compound	space group	case	theory	workfunction [eV]
SrMgZn	P-6m2	(11-20) surface, 9.6 Å film	r2SCAN meta-GGA	3.09